According to DD-r²SCANH, Gd2Si2O7 in C2/m (at 10 GPa) has a highest spin magnetic moment among all atomic sites of 6.938 μ_B.

At the DFT (PBEsol) level, RbScTe₂ (rubidium scandium telluride) in P6₃/mmc ((0001) in-plane biaxial strain of -0.8%) (remark: without LO-TO splitting) shows a top zone-centre optical mode of 248 cm-1.

According to MACE-MPA-0 (machine-learned potential), MgCdZn₅Se₇ (magnesium cadmium zinc selenide) in R3m (remark: without LO-TO splitting) has a top zone-centre optical mode of 306 cm-1.

According to r²SCAN+rVV10, Mn3Sn in Pm-3m (remark: not the ground state) has a calculated band gap of 0.00 eV. Experimentally, Mn3Sn (P63/mmc) has a band gap of 0 eV (a metal, no gap).